Simulation summary

ScTaO4 (C2/c); r²SCAN; mean distance from Ta to its 4 nearest neighbours: 1.908 Å